crystal	space group	system	method	calculated bandgap [eV]
Ti4Ru6Bi2SbAs	Cm	-2% biaxial strain in the (001) plane	HSE06	0.70